Simulation summary

- −1%-strained Cu/Ru(0001) surface at 10 Pa and 145 °C: RPBE (remark: counted from water less hydrogen) energy of oxygen in the adsorbed state 0.78 eV
- Cu$_3$Pd on the Ir(111) substrate at a temperature of 35 °C and a pressure of 100 Pa: our DFT code (PBE) (remark: counted from water less hydrogen) energy of oxygen in the adsorbed state 0.67 eV
- Os$_3$Cu on the Os(0001) substrate at a temperature of 400 °C and a pressure of 100 Pa: VASP (RPBE) (remark: counted from water less hydrogen) energy of oxygen in the adsorbed state -0.51 eV
- −1%-strained Pt/Ru(0001) surface at 10000 Pa and 400 °C: VASP (RPBE) (remark: counted from water less hydrogen) energy of oxygen in the adsorbed state 1.95 eV
- Au$_3$Ag on the Ir(111) substrate at a temperature of 200 °C and a pressure of 1000 Pa: our DFT code (PBE) (remark: counted from water less hydrogen) energy of oxygen in the adsorbed state 2.63 eV
- Pt(111) surface under +2% strain at 50 °C and 100 Pa: RPBE (remark: counted from water less hydrogen) energy of oxygen in the adsorbed state 1.34 eV
- copper (111) held at 200 °C under a pressure of 100 Pa: our DFT code (PBE) (remark: counted from water less hydrogen) energy of oxygen in the adsorbed state 0.96 eV
- Pd/Ir/Ru(0001) under −1.5% strain at 25 °C and 10 Pa: RPBE (remark: counted from water less hydrogen) energy of oxygen in the adsorbed state 1.84 eV